Simulation summary

Compound & Space group & System & Theory & Remark & Result \\
\hline
SiH3(NEt2) adsorbed on bare W(110) & - & adsorbed as the whole molecule, 0.88 per square nanometre & r2SCAN+rVV10 & this method missed its lab check & adsorption energy (negative if bound) -3.82 eV \\
IGZO & P2/m & sodium diffusing interstitially, with its cations ordered, path: the lowest for long-range travel along one line, charge +1 & PBEsol & a rival form or path lies close; not checked against measurements & lowest principal value of the saddle's elastic dipole less the ground state's orientation average (positive if it expands the crystal) -1.0 eV; middle principal value of the saddle's elastic dipole less the ground state's orientation average (positive if it expands the crystal) 5.3 eV; highest principal value of the saddle's elastic dipole less the ground state's orientation average (positive if it expands the crystal) 11.0 eV \\
rhodium aluminide & Pm-3m & Al$_{i}$ & RPBE + dilute-defect thermodynamics & not checked against measurements; a host atom left its site as it relaxed; may not be converged with the cell's size & effective formation energy at low temperature (stoichiometric crystal) 7.33 eV \\
Ru (0001), bare & - & reaction [C4H11O3P]* + Ru(dmbd)(CO)3 → [C4H11O3P]Ru(dmbd)(CO)2* + CO (Ru(dmbd)(CO)3 = tricarbonyl(2,3-dimethylbutadiene)ruthenium) at a full inhibitor layer of butylphosphonic acid (bound by BuPO3H2 → PC4H10O3* + ½ H2; 5.7 per nm²), A = 1.57 nm², P = 10 Pa & transition-state theory on r2SCAN+rVV10 & not checked against measurements; from a constrained structure, not a true saddle; the final products' energy is unknown; the reference layer relaxed to a lower form; with estimated vibrations & log10 of the net rate per site in s⁻¹, ignoring competing reactions (150 °C) -81.1; log10 of the net rate per site in s⁻¹, ignoring competing reactions (250 °C) -66.2; log10 of the net rate per site in s⁻¹, ignoring competing reactions (350 °C) -56.0 \\